Relaxed structures from a DFT study of an adlayer of NH2 on Al-terminated NiAl(100)

They can include metastable forms and reference structures, such as a clean host or a free molecule. Learned potentials proposed many of the starting structures, and made any amorphous part.

A slab (Al48H2NNi36), relaxed in rev-vdW-DF2 with the first 48 atoms held:
87
Lattice="10.3862 0 0 -3.9947 9.5872 0 0 0 25" pbc="T T F"
Al 1.997 0.4 6
Al 5.992 1.198 6
Al -0.399 1.997 6
Al 3.595 2.796 6
Al 7.59 3.595 6
Al 1.198 4.394 6
Al 5.193 5.193 6
Al -1.198 5.992 6
Al 2.796 6.791 6
Al 6.791 7.59 6
Al 0.399 8.389 6
Al 4.394 9.188 6
Ni 0 0 7.44
Ni 3.995 0.799 7.44
Ni 7.989 1.598 7.44
Ni 1.598 2.397 7.44
Ni 5.593 3.196 7.44
Ni -0.799 3.995 7.44
Ni 3.196 4.794 7.44
Ni 7.19 5.593 7.44
Ni 0.799 6.392 7.44
Ni 4.794 7.19 7.44
Ni -1.598 7.989 7.44
Ni 2.397 8.788 7.44
Al 1.997 0.4 8.881
Al 5.992 1.198 8.881
Al -0.399 1.997 8.881
Al 3.595 2.796 8.881
Al 7.59 3.595 8.881
Al 1.198 4.394 8.881
Al 5.193 5.193 8.881
Al -1.198 5.992 8.881
Al 2.796 6.791 8.881
Al 6.791 7.59 8.881
Al 0.399 8.389 8.881
Al 4.394 9.188 8.881
Ni 0 0 10.321
Ni 3.995 0.799 10.321
Ni 7.989 1.598 10.321
Ni 1.598 2.397 10.321
Ni 5.593 3.196 10.321
Ni -0.799 3.995 10.321
Ni 3.196 4.794 10.321
Ni 7.19 5.593 10.321
Ni 0.799 6.392 10.321
Ni 4.794 7.19 10.321
Ni -1.598 7.989 10.321
Ni 2.397 8.788 10.321
Al 1.992 0.391 11.762
Al 6.011 1.196 11.775
Al -0.418 2 11.775
Al 3.601 2.805 11.762
Al 7.546 3.588 11.775
Al 1.189 4.41 11.775
Al 5.176 5.168 11.788
Al -1.209 6.035 11.775
Al 2.807 6.747 11.775
Al 6.808 7.615 11.789
Al 0.409 8.373 11.775
Al 4.438 9.195 11.775
Ni 3.987 0.804 13.159
Ni 1.605 2.392 13.159
Ni -0.881 4.049 13.156
Ni 7.156 5.615 13.232
Ni 4.828 7.167 13.232
Ni 2.479 8.733 13.156
Ni 7.99 1.598 13.307
Ni 0.799 6.391 13.307
Ni 0.057 0.066 13.352
Ni 5.535 3.13 13.352
Ni 3.157 4.715 13.352
Ni -1.558 8.068 13.352
Al 5.993 1.095 14.62
Al -0.4 2.101 14.62
Al 7.563 3.615 14.613
Al 1.103 4.355 14.62
Al 5.184 5.179 14.636
Al -1.227 6.009 14.613
Al 2.826 6.774 14.613
Al 6.801 7.604 14.636
Al 0.495 8.428 14.62
Al 4.421 9.167 14.614
Al 2.046 0.472 14.683
Al 3.548 2.724 14.683
N 2.798 1.597 16.149
H 3.496 1.131 16.744
H 2.104 2.059 16.75

A slab (Al48H8N4Ni36), relaxed in rev-vdW-DF2 with the first 48 atoms held:
96
Lattice="10.3862 0 0 -3.9947 9.5872 0 0 0 25" pbc="T T F"
Al 1.997 0.4 6
Al 5.992 1.198 6
Al -0.399 1.997 6
Al 3.595 2.796 6
Al 7.59 3.595 6
Al 1.198 4.394 6
Al 5.193 5.193 6
Al -1.198 5.992 6
Al 2.796 6.791 6
Al 6.791 7.59 6
Al 0.399 8.389 6
Al 4.394 9.188 6
Ni 0 0 7.44
Ni 3.995 0.799 7.44
Ni 7.989 1.598 7.44
Ni 1.598 2.397 7.44
Ni 5.593 3.196 7.44
Ni -0.799 3.995 7.44
Ni 3.196 4.794 7.44
Ni 7.19 5.593 7.44
Ni 0.799 6.392 7.44
Ni 4.794 7.19 7.44
Ni -1.598 7.989 7.44
Ni 2.397 8.788 7.44
Al 1.997 0.4 8.881
Al 5.992 1.198 8.881
Al -0.399 1.997 8.881
Al 3.595 2.796 8.881
Al 7.59 3.595 8.881
Al 1.198 4.394 8.881
Al 5.193 5.193 8.881
Al -1.198 5.992 8.881
Al 2.796 6.791 8.881
Al 6.791 7.59 8.881
Al 0.399 8.389 8.881
Al 4.394 9.188 8.881
Ni 0 0 10.321
Ni 3.995 0.799 10.321
Ni 7.989 1.598 10.321
Ni 1.598 2.397 10.321
Ni 5.593 3.196 10.321
Ni -0.799 3.995 10.321
Ni 3.196 4.794 10.321
Ni 7.19 5.593 10.321
Ni 0.799 6.392 10.321
Ni 4.794 7.19 10.321
Ni -1.598 7.989 10.321
Ni 2.397 8.788 10.321
Al -1.128 5.946 11.739
Al 6.784 7.601 11.738
Al 0.428 8.381 11.737
Al 1.947 0.404 11.757
Al 5.961 1.2 11.757
Al -0.426 2.017 11.791
Al 3.555 2.797 11.786
Al 7.609 3.594 11.781
Al 1.223 4.361 11.814
Al 5.225 5.22 11.765
Al 2.83 6.799 11.771
Al 4.339 9.204 11.765
Ni 5.554 3.198 13.132
Ni -1.549 7.925 13.068
Ni 10.244 0.009 13.17
Ni 3.915 0.747 13.187
Ni 7.346 5.654 13.182
Ni 0.896 6.405 13.197
Ni 4.804 7.274 13.226
Ni 7.887 1.568 13.287
Ni 3.327 4.835 13.328
Ni 2.367 8.833 13.326
Ni 1.521 2.318 13.388
Ni -0.778 3.97 13.398
Al 1.931 0.26 14.558
Al 5.855 1.256 14.645
Al 3.592 2.764 14.632
Al 7.523 3.635 14.591
Al 1.282 4.407 14.626
Al 5.359 5.242 14.574
Al -1.105 6.04 14.631
Al 6.834 7.628 14.556
Al 0.321 8.348 14.605
Al -0.482 1.939 14.682
Al 2.848 6.803 14.656
Al 4.353 9.182 14.889
N 4.724 2.053 16.115
N -0.422 7.202 16.107
N 9.257 0.871 16.197
N 3.534 7.833 16.195
H 9.995 0.412 16.749
H 4.242 1.399 16.745
H 5.191 2.775 16.679
H 0.244 6.736 16.736
H -1.149 7.661 16.674
H 8.625 1.359 16.844
H 4.234 7.339 16.766
H 2.838 8.239 16.833

A slab (Al48H8N4Ni36), relaxed in rev-vdW-DF2 with the first 48 atoms held:
96
Lattice="10.3862 0 0 -3.9947 9.5872 0 0 0 25" pbc="T T F"
Al 1.997 0.4 6
Al 5.992 1.198 6
Al -0.399 1.997 6
Al 3.595 2.796 6
Al 7.59 3.595 6
Al 1.198 4.394 6
Al 5.193 5.193 6
Al -1.198 5.992 6
Al 2.796 6.791 6
Al 6.791 7.59 6
Al 0.399 8.389 6
Al 4.394 9.188 6
Ni 0 0 7.44
Ni 3.995 0.799 7.44
Ni 7.989 1.598 7.44
Ni 1.598 2.397 7.44
Ni 5.593 3.196 7.44
Ni -0.799 3.995 7.44
Ni 3.196 4.794 7.44
Ni 7.19 5.593 7.44
Ni 0.799 6.392 7.44
Ni 4.794 7.19 7.44
Ni -1.598 7.989 7.44
Ni 2.397 8.788 7.44
Al 1.997 0.4 8.881
Al 5.992 1.198 8.881
Al -0.399 1.997 8.881
Al 3.595 2.796 8.881
Al 7.59 3.595 8.881
Al 1.198 4.394 8.881
Al 5.193 5.193 8.881
Al -1.198 5.992 8.881
Al 2.796 6.791 8.881
Al 6.791 7.59 8.881
Al 0.399 8.389 8.881
Al 4.394 9.188 8.881
Ni 0 0 10.321
Ni 3.995 0.799 10.321
Ni 7.989 1.598 10.321
Ni 1.598 2.397 10.321
Ni 5.593 3.196 10.321
Ni -0.799 3.995 10.321
Ni 3.196 4.794 10.321
Ni 7.19 5.593 10.321
Ni 0.799 6.392 10.321
Ni 4.794 7.19 10.321
Ni -1.598 7.989 10.321
Ni 2.397 8.788 10.321
Al 1.988 0.395 11.747
Al -1.175 5.964 11.724
Al 6.763 7.637 11.742
Al 5.995 1.183 11.786
Al -0.423 2.033 11.765
Al 3.588 2.759 11.765
Al 7.581 3.621 11.762
Al 1.217 4.352 11.767
Al 5.175 5.232 11.781
Al 2.825 6.793 11.816
Al 0.464 8.35 11.758
Al 4.35 9.216 11.79
Ni 5.568 3.22 13.14
Ni -1.542 7.936 13.066
Ni 10.318 0.121 13.166
Ni 3.998 0.67 13.202
Ni 7.223 5.71 13.173
Ni 0.82 6.29 13.195
Ni 7.971 1.688 13.284
Ni 1.555 2.336 13.271
Ni -0.807 3.992 13.259
Ni 3.202 4.657 13.332
Ni 4.818 7.318 13.319
Ni 2.403 8.812 13.496
Al 6.859 7.696 14.545
Al 1.978 0.307 14.568
Al 5.933 1.291 14.646
Al 3.625 2.655 14.609
Al 7.529 3.711 14.609
Al 5.248 5.241 14.578
Al -1.199 6.031 14.601
Al 2.825 6.71 14.621
Al 0.34 8.267 14.633
Al 1.203 4.34 14.655
Al 4.425 9.286 14.693
Al -0.412 2.037 14.876
N 4.782 2.028 16.12
N -0.46 7.146 16.103
N 9.17 0.71 16.199
N 0.462 3.345 16.192
H 9.884 0.207 16.744
H 5.229 2.767 16.678
H 0.222 6.703 16.731
H -1.175 7.619 16.672
H 4.338 1.351 16.753
H 1.142 2.901 16.823
H -0.233 3.834 16.772
H 8.502 1.132 16.856

A slab (Al48H8N4Ni36), relaxed in rev-vdW-DF2 with the first 48 atoms held:
96
Lattice="10.3862 0 0 -3.9947 9.5872 0 0 0 25" pbc="T T F"
Al 1.997 0.4 6
Al 5.992 1.198 6
Al -0.399 1.997 6
Al 3.595 2.796 6
Al 7.59 3.595 6
Al 1.198 4.394 6
Al 5.193 5.193 6
Al -1.198 5.992 6
Al 2.796 6.791 6
Al 6.791 7.59 6
Al 0.399 8.389 6
Al 4.394 9.188 6
Ni 0 0 7.44
Ni 3.995 0.799 7.44
Ni 7.989 1.598 7.44
Ni 1.598 2.397 7.44
Ni 5.593 3.196 7.44
Ni -0.799 3.995 7.44
Ni 3.196 4.794 7.44
Ni 7.19 5.593 7.44
Ni 0.799 6.392 7.44
Ni 4.794 7.19 7.44
Ni -1.598 7.989 7.44
Ni 2.397 8.788 7.44
Al 1.997 0.4 8.881
Al 5.992 1.198 8.881
Al -0.399 1.997 8.881
Al 3.595 2.796 8.881
Al 7.59 3.595 8.881
Al 1.198 4.394 8.881
Al 5.193 5.193 8.881
Al -1.198 5.992 8.881
Al 2.796 6.791 8.881
Al 6.791 7.59 8.881
Al 0.399 8.389 8.881
Al 4.394 9.188 8.881
Ni 0 0 10.321
Ni 3.995 0.799 10.321
Ni 7.989 1.598 10.321
Ni 1.598 2.397 10.321
Ni 5.593 3.196 10.321
Ni -0.799 3.995 10.321
Ni 3.196 4.794 10.321
Ni 7.19 5.593 10.321
Ni 0.799 6.392 10.321
Ni 4.794 7.19 10.321
Ni -1.598 7.989 10.321
Ni 2.397 8.788 10.321
Al 7.602 3.625 11.74
Al -1.167 5.954 11.724
Al 6.765 7.606 11.743
Al 1.992 0.378 11.755
Al 5.968 1.191 11.794
Al -0.402 2.02 11.763
Al 3.603 2.763 11.779
Al 1.23 4.359 11.779
Al 5.193 5.244 11.762
Al 2.795 6.797 11.8
Al 0.436 8.361 11.764
Al 4.329 9.223 11.776
Ni 10.311 0.039 13.118
Ni -1.561 7.867 13.121
Ni 3.962 0.683 13.239
Ni 5.622 3.284 13.196
Ni 3.25 4.724 13.24
Ni 7.284 5.655 13.171
Ni 0.768 6.325 13.202
Ni 7.936 1.71 13.253
Ni 1.624 2.315 13.329
Ni -0.776 4.005 13.253
Ni 4.746 7.338 13.279
Ni 2.356 8.806 13.493
Al 5.239 5.309 14.545
Al 1.939 0.258 14.557
Al 5.914 1.294 14.648
Al -0.402 1.967 14.633
Al 3.637 2.743 14.623
Al 7.579 3.699 14.607
Al 1.24 4.359 14.632
Al 2.79 6.704 14.612
Al 6.81 7.634 14.557
Al 0.323 8.291 14.642
Al 4.408 9.319 14.676
Al -1.196 5.957 14.855
N 9.24 0.83 16.133
N 4.753 2.041 16.126
N 8.286 4.669 16.173
N -0.367 7.267 16.17
H 9.962 0.345 16.684
H 4.274 1.359 16.728
H 5.171 2.764 16.725
H 8.586 1.283 16.784
H -1.417 4.191 16.774
H 7.585 5.123 16.773
H 0.34 6.838 16.782
H -1.064 7.75 16.751

A slab (Al48H8N4Ni36), relaxed in rev-vdW-DF2 with the first 48 atoms held:
96
Lattice="10.3862 0 0 -3.9947 9.5872 0 0 0 25" pbc="T T F"
Al 1.997 0.4 6
Al 5.992 1.198 6
Al -0.399 1.997 6
Al 3.595 2.796 6
Al 7.59 3.595 6
Al 1.198 4.394 6
Al 5.193 5.193 6
Al -1.198 5.992 6
Al 2.796 6.791 6
Al 6.791 7.59 6
Al 0.399 8.389 6
Al 4.394 9.188 6
Ni 0 0 7.44
Ni 3.995 0.799 7.44
Ni 7.989 1.598 7.44
Ni 1.598 2.397 7.44
Ni 5.593 3.196 7.44
Ni -0.799 3.995 7.44
Ni 3.196 4.794 7.44
Ni 7.19 5.593 7.44
Ni 0.799 6.392 7.44
Ni 4.794 7.19 7.44
Ni -1.598 7.989 7.44
Ni 2.397 8.788 7.44
Al 1.997 0.4 8.881
Al 5.992 1.198 8.881
Al -0.399 1.997 8.881
Al 3.595 2.796 8.881
Al 7.59 3.595 8.881
Al 1.198 4.394 8.881
Al 5.193 5.193 8.881
Al -1.198 5.992 8.881
Al 2.796 6.791 8.881
Al 6.791 7.59 8.881
Al 0.399 8.389 8.881
Al 4.394 9.188 8.881
Ni 0 0 10.321
Ni 3.995 0.799 10.321
Ni 7.989 1.598 10.321
Ni 1.598 2.397 10.321
Ni 5.593 3.196 10.321
Ni -0.799 3.995 10.321
Ni 3.196 4.794 10.321
Ni 7.19 5.593 10.321
Ni 0.799 6.392 10.321
Ni 4.794 7.19 10.321
Ni -1.598 7.989 10.321
Ni 2.397 8.788 10.321
Al -0.419 1.968 11.74
Al 4.414 9.217 11.748
Al 1.994 0.359 11.752
Al 5.984 1.224 11.764
Al 3.586 2.839 11.779
Al 7.554 3.576 11.752
Al 1.215 4.419 11.798
Al 5.168 5.196 11.783
Al -1.155 6 11.779
Al 2.783 6.771 11.783
Al 6.818 7.592 11.763
Al 0.412 8.367 11.784
Ni 3.962 0.831 13.104
Ni 1.558 2.332 13.143
Ni -0.843 3.933 13.143
Ni 7.233 5.574 13.103
Ni 4.783 7.278 13.143
Ni 2.482 8.812 13.143
Ni 7.968 1.588 13.258
Ni 6.391 9.563 13.258
Ni 5.526 3.228 13.376
Ni 3.2 4.829 13.424
Ni 0.83 6.409 13.424
Ni -1.542 7.941 13.376
Al 2.043 0.404 14.618
Al 5.955 1.17 14.603
Al -0.401 1.993 14.611
Al 7.576 3.639 14.618
Al 1.145 4.314 14.607
Al 5.262 5.307 14.597
Al 6.779 7.543 14.602
Al 0.479 8.496 14.598
Al 3.509 2.727 14.653
Al -1.229 5.886 14.653
Al 2.857 6.882 14.661
Al 4.425 9.234 14.855
N 2.771 1.553 16.108
N 8.358 4.753 16.108
N 9.296 0.963 16.163
N 3.561 7.937 16.159
H 3.478 1.089 16.695
H 2.091 2.024 16.718
H -1.331 4.305 16.716
H 7.659 5.226 16.697
H 9.996 0.518 16.772
H 8.614 1.44 16.77
H 4.245 7.452 16.755
H 2.851 8.379 16.758

A slab (Al48H12N6Ni36), relaxed in rev-vdW-DF2 with the first 48 atoms held:
102
Lattice="10.3862 0 0 -3.9947 9.5872 0 0 0 25" pbc="T T F"
Al 1.997 0.4 6
Al 5.992 1.198 6
Al -0.399 1.997 6
Al 3.595 2.796 6
Al 7.59 3.595 6
Al 1.198 4.394 6
Al 5.193 5.193 6
Al -1.198 5.992 6
Al 2.796 6.791 6
Al 6.791 7.59 6
Al 0.399 8.389 6
Al 4.394 9.188 6
Ni 0 0 7.44
Ni 3.995 0.799 7.44
Ni 7.989 1.598 7.44
Ni 1.598 2.397 7.44
Ni 5.593 3.196 7.44
Ni -0.799 3.995 7.44
Ni 3.196 4.794 7.44
Ni 7.19 5.593 7.44
Ni 0.799 6.392 7.44
Ni 4.794 7.19 7.44
Ni -1.598 7.989 7.44
Ni 2.397 8.788 7.44
Al 1.997 0.4 8.881
Al 5.992 1.198 8.881
Al -0.399 1.997 8.881
Al 3.595 2.796 8.881
Al 7.59 3.595 8.881
Al 1.198 4.394 8.881
Al 5.193 5.193 8.881
Al -1.198 5.992 8.881
Al 2.796 6.791 8.881
Al 6.791 7.59 8.881
Al 0.399 8.389 8.881
Al 4.394 9.188 8.881
Ni 0 0 10.321
Ni 3.995 0.799 10.321
Ni 7.989 1.598 10.321
Ni 1.598 2.397 10.321
Ni 5.593 3.196 10.321
Ni -0.799 3.995 10.321
Ni 3.196 4.794 10.321
Ni 7.19 5.593 10.321
Ni 0.799 6.392 10.321
Ni 4.794 7.19 10.321
Ni -1.598 7.989 10.321
Ni 2.397 8.788 10.321
Al 3.594 2.795 11.75
Al 4.393 9.187 11.75
Al 1.997 0.399 11.774
Al 5.992 1.199 11.75
Al -0.4 1.997 11.756
Al 7.59 3.595 11.774
Al 1.199 4.395 11.75
Al 5.193 5.193 11.756
Al -1.199 5.991 11.75
Al 2.796 6.791 11.774
Al 6.792 7.591 11.75
Al 0.399 8.389 11.756
Ni 3.98 0.8 13.204
Ni 7.982 1.609 13.203
Ni 1.604 2.385 13.204
Ni 5.605 3.194 13.203
Ni -0.812 3.996 13.204
Ni 3.189 4.805 13.204
Ni 7.197 5.581 13.204
Ni 0.813 6.391 13.204
Ni 4.78 7.191 13.204
Ni -1.604 8.002 13.204
Ni 2.403 8.776 13.204
Ni -3.981 9.586 13.204
Al 6 1.212 14.586
Al -0.4 1.997 14.6
Al 3.586 2.782 14.586
Al 1.207 4.408 14.586
Al 5.193 5.193 14.6
Al -1.208 5.978 14.586
Al 6.799 7.604 14.586
Al 0.399 8.389 14.6
Al 4.385 9.174 14.586
Al 1.996 0.4 14.834
Al 7.589 3.595 14.834
Al 2.796 6.791 14.834
N 2.882 1.727 16.13
N 6.704 2.267 16.13
N -1.912 4.923 16.13
N 1.912 5.462 16.13
N 3.681 8.119 16.13
N -2.882 8.658 16.13
H 3.581 1.275 16.736
H 7.391 1.796 16.735
H 2.196 2.199 16.737
H 6.006 2.719 16.738
H -1.214 4.47 16.736
H 2.599 4.99 16.735
H 7.788 5.393 16.737
H 1.214 5.914 16.738
H 4.38 7.667 16.736
H -2.195 8.186 16.735
H 2.995 8.59 16.737
H -3.58 9.109 16.738

A slab (Al48H12N6Ni36), relaxed in rev-vdW-DF2 with the first 48 atoms held:
102
Lattice="10.3862 0 0 -3.9947 9.5872 0 0 0 25" pbc="T T F"
Al 1.997 0.4 6
Al 5.992 1.198 6
Al -0.399 1.997 6
Al 3.595 2.796 6
Al 7.59 3.595 6
Al 1.198 4.394 6
Al 5.193 5.193 6
Al -1.198 5.992 6
Al 2.796 6.791 6
Al 6.791 7.59 6
Al 0.399 8.389 6
Al 4.394 9.188 6
Ni 0 0 7.44
Ni 3.995 0.799 7.44
Ni 7.989 1.598 7.44
Ni 1.598 2.397 7.44
Ni 5.593 3.196 7.44
Ni -0.799 3.995 7.44
Ni 3.196 4.794 7.44
Ni 7.19 5.593 7.44
Ni 0.799 6.392 7.44
Ni 4.794 7.19 7.44
Ni -1.598 7.989 7.44
Ni 2.397 8.788 7.44
Al 1.997 0.4 8.881
Al 5.992 1.198 8.881
Al -0.399 1.997 8.881
Al 3.595 2.796 8.881
Al 7.59 3.595 8.881
Al 1.198 4.394 8.881
Al 5.193 5.193 8.881
Al -1.198 5.992 8.881
Al 2.796 6.791 8.881
Al 6.791 7.59 8.881
Al 0.399 8.389 8.881
Al 4.394 9.188 8.881
Ni 0 0 10.321
Ni 3.995 0.799 10.321
Ni 7.989 1.598 10.321
Ni 1.598 2.397 10.321
Ni 5.593 3.196 10.321
Ni -0.799 3.995 10.321
Ni 3.196 4.794 10.321
Ni 7.19 5.593 10.321
Ni 0.799 6.392 10.321
Ni 4.794 7.19 10.321
Ni -1.598 7.989 10.321
Ni 2.397 8.788 10.321
Al 7.618 3.593 11.731
Al 5.204 5.232 11.739
Al -1.139 5.977 11.744
Al 6.781 7.592 11.725
Al 0.402 8.356 11.747
Al 1.962 0.375 11.751
Al 5.955 1.217 11.761
Al -0.406 1.991 11.774
Al 3.591 2.793 11.785
Al 1.242 4.353 11.786
Al 2.787 6.802 11.755
Al 4.353 9.237 11.764
Ni 7.313 5.603 13.096
Ni 4.743 7.303 13.135
Ni 3.903 0.709 13.181
Ni 5.636 3.288 13.178
Ni -0.761 3.993 13.22
Ni 0.842 6.324 13.233
Ni -1.609 7.91 13.206
Ni 6.317 9.562 13.206
Ni 7.901 1.635 13.283
Ni 1.607 2.261 13.331
Ni 3.281 4.842 13.281
Ni 2.361 8.852 13.278
Al 5.292 5.298 14.527
Al 6.753 7.527 14.524
Al 5.864 1.267 14.608
Al -0.442 1.974 14.604
Al 3.646 2.808 14.588
Al 7.607 3.697 14.579
Al 1.257 4.325 14.621
Al 2.849 6.823 14.607
Al 0.375 8.315 14.562
Al 1.946 0.281 14.676
Al -1.163 5.993 14.841
Al 4.37 9.213 14.85
N 9.245 0.942 16.145
N 4.704 1.995 16.079
N 8.302 4.709 16.137
N -0.237 7.287 16.135
N 3.545 7.857 16.148
N 2.084 0.384 16.554
H 4.143 1.305 16.606
H 9.988 0.535 16.729
H 5.115 2.668 16.736
H 7.583 5.166 16.715
H 0.487 6.811 16.688
H 4.248 7.354 16.709
H 8.586 1.428 16.764
H -1.411 4.241 16.758
H -0.825 7.828 16.782
H 2.853 8.26 16.792
H 1.902 1.292 16.993
H -2.348 9.254 17.137

A slab (Al48H12N6Ni36), relaxed in rev-vdW-DF2 with the first 48 atoms held:
102
Lattice="10.3862 0 0 -3.9947 9.5872 0 0 0 25" pbc="T T F"
Al 1.997 0.4 6
Al 5.992 1.198 6
Al -0.399 1.997 6
Al 3.595 2.796 6
Al 7.59 3.595 6
Al 1.198 4.394 6
Al 5.193 5.193 6
Al -1.198 5.992 6
Al 2.796 6.791 6
Al 6.791 7.59 6
Al 0.399 8.389 6
Al 4.394 9.188 6
Ni 0 0 7.44
Ni 3.995 0.799 7.44
Ni 7.989 1.598 7.44
Ni 1.598 2.397 7.44
Ni 5.593 3.196 7.44
Ni -0.799 3.995 7.44
Ni 3.196 4.794 7.44
Ni 7.19 5.593 7.44
Ni 0.799 6.392 7.44
Ni 4.794 7.19 7.44
Ni -1.598 7.989 7.44
Ni 2.397 8.788 7.44
Al 1.997 0.4 8.881
Al 5.992 1.198 8.881
Al -0.399 1.997 8.881
Al 3.595 2.796 8.881
Al 7.59 3.595 8.881
Al 1.198 4.394 8.881
Al 5.193 5.193 8.881
Al -1.198 5.992 8.881
Al 2.796 6.791 8.881
Al 6.791 7.59 8.881
Al 0.399 8.389 8.881
Al 4.394 9.188 8.881
Ni 0 0 10.321
Ni 3.995 0.799 10.321
Ni 7.989 1.598 10.321
Ni 1.598 2.397 10.321
Ni 5.593 3.196 10.321
Ni -0.799 3.995 10.321
Ni 3.196 4.794 10.321
Ni 7.19 5.593 10.321
Ni 0.799 6.392 10.321
Ni 4.794 7.19 10.321
Ni -1.598 7.989 10.321
Ni 2.397 8.788 10.321
Al 5.973 1.227 11.739
Al -0.401 1.99 11.734
Al 7.549 3.598 11.746
Al 6.83 7.598 11.735
Al 4.392 9.203 11.738
Al 2.012 0.373 11.765
Al 3.586 2.799 11.767
Al 1.193 4.4 11.779
Al 5.166 5.2 11.763
Al -1.169 5.982 11.753
Al 2.801 6.784 11.785
Al 0.415 8.364 11.755
Ni -0.901 3.949 13.132
Ni 4.869 7.253 13.149
Ni 0.021 0.002 13.192
Ni 7.967 1.635 13.187
Ni 1.597 2.322 13.152
Ni 5.565 3.239 13.23
Ni 7.209 5.595 13.168
Ni -1.528 7.958 13.222
Ni 2.384 8.845 13.171
Ni 3.98 0.74 13.257
Ni 3.153 4.788 13.334
Ni 0.852 6.419 13.388
Al 6.005 1.263 14.555
Al -0.417 1.999 14.583
Al 3.547 2.764 14.603
Al 1.113 4.31 14.561
Al 5.216 5.244 14.587
Al -1.206 5.889 14.575
Al 2.916 6.868 14.617
Al 6.843 7.606 14.581
Al 4.385 9.197 14.577
Al 0.427 8.399 14.709
Al 1.967 0.421 14.81
Al 7.554 3.591 14.828
N 2.819 1.75 16.134
N 6.692 2.241 16.14
N -1.941 4.896 16.125
N 3.635 8.055 16.074
N -2.825 8.649 16.104
H -2.05 8.233 16.646
N 0.373 8.289 16.576
H 2.883 8.461 16.65
H 7.39 1.765 16.728
H 2.113 2.259 16.686
H -1.232 4.454 16.728
H 7.766 5.383 16.724
H 4.31 7.593 16.696
H 3.481 1.323 16.794
H 6.005 2.69 16.76
H -3.494 9.069 16.762
H 0.587 7.409 17.049
H 0.473 9.051 17.247

A slab (Al48H12N6Ni36), relaxed in rev-vdW-DF2 with the first 48 atoms held:
102
Lattice="10.3862 0 0 -3.9947 9.5872 0 0 0 25" pbc="T T F"
Al 1.997 0.4 6
Al 5.992 1.198 6
Al -0.399 1.997 6
Al 3.595 2.796 6
Al 7.59 3.595 6
Al 1.198 4.394 6
Al 5.193 5.193 6
Al -1.198 5.992 6
Al 2.796 6.791 6
Al 6.791 7.59 6
Al 0.399 8.389 6
Al 4.394 9.188 6
Ni 0 0 7.44
Ni 3.995 0.799 7.44
Ni 7.989 1.598 7.44
Ni 1.598 2.397 7.44
Ni 5.593 3.196 7.44
Ni -0.799 3.995 7.44
Ni 3.196 4.794 7.44
Ni 7.19 5.593 7.44
Ni 0.799 6.392 7.44
Ni 4.794 7.19 7.44
Ni -1.598 7.989 7.44
Ni 2.397 8.788 7.44
Al 1.997 0.4 8.881
Al 5.992 1.198 8.881
Al -0.399 1.997 8.881
Al 3.595 2.796 8.881
Al 7.59 3.595 8.881
Al 1.198 4.394 8.881
Al 5.193 5.193 8.881
Al -1.198 5.992 8.881
Al 2.796 6.791 8.881
Al 6.791 7.59 8.881
Al 0.399 8.389 8.881
Al 4.394 9.188 8.881
Ni 0 0 10.321
Ni 3.995 0.799 10.321
Ni 7.989 1.598 10.321
Ni 1.598 2.397 10.321
Ni 5.593 3.196 10.321
Ni -0.799 3.995 10.321
Ni 3.196 4.794 10.321
Ni 7.19 5.593 10.321
Ni 0.799 6.392 10.321
Ni 4.794 7.19 10.321
Ni -1.598 7.989 10.321
Ni 2.397 8.788 10.321
Al 5.981 1.182 11.724
Al 3.563 2.803 11.731
Al 0.402 8.393 11.738
Al 4.413 9.161 11.731
Al 1.984 0.406 11.765
Al -0.411 2.029 11.768
Al 7.599 3.609 11.785
Al 1.176 4.403 11.771
Al 5.227 5.195 11.768
Al -1.197 5.995 11.785
Al 2.807 6.781 11.765
Al 6.808 7.573 11.77
Ni 7.954 1.541 13.139
Ni 5.553 3.141 13.139
Ni 0.01 0.01 13.18
Ni 3.953 0.826 13.164
Ni 1.573 2.393 13.231
Ni 3.201 4.806 13.18
Ni 0.825 6.427 13.215
Ni 4.8 7.167 13.23
Ni -1.575 8.027 13.215
Ni 2.438 8.76 13.163
Ni -0.827 4.074 13.377
Ni 7.274 5.598 13.375
Al 0.455 8.47 14.542
Al 5.99 1.197 14.571
Al -0.442 1.989 14.587
Al 3.583 2.78 14.58
Al 7.513 3.481 14.622
Al 1.234 4.42 14.596
Al 5.202 5.151 14.586
Al 6.801 7.633 14.595
Al 4.384 9.172 14.58
Al -1.142 6.077 14.749
Al 1.996 0.398 14.848
Al 2.797 6.79 14.845
N 2.899 1.721 16.129
N 6.743 2.327 16.087
N 1.962 5.437 16.123
N 3.667 8.134 16.128
N -2.926 8.692 16.123
N -1.105 6.153 16.606
H 3.605 1.269 16.726
H 7.446 1.878 16.69
H 2.224 2.195 16.745
H 6.057 2.804 16.689
H 2.659 4.966 16.713
H 1.194 5.778 16.721
H 4.363 7.695 16.747
H -2.317 8.106 16.715
H 2.976 8.613 16.723
H -3.626 9.152 16.717
H -1.551 5.47 17.218
H -0.609 6.851 17.16
